When HfSn2S6 in P-31m is calculated with PET-OMAD-S+D3(BJ) (machine-learned potential), the formation energy per atom is -0.91 eV atom⁻¹.

When Mg8SeTe7 in Pmm2 is calculated with optPBE-vdW, the formation energy per atom is -0.98 eV atom⁻¹.

We ran BEEF-vdW on Mn4ZnGaC2 in P-6m2 (remark: doubtful: it includes the strain energy of another functional's geometry) and found that its formation energy per atom is -0.12 eV atom⁻¹.

When Zr2TaS5Te in Cm is calculated with r2SCAN+D3(BJ), the formation energy per atom is -1.49 eV atom⁻¹.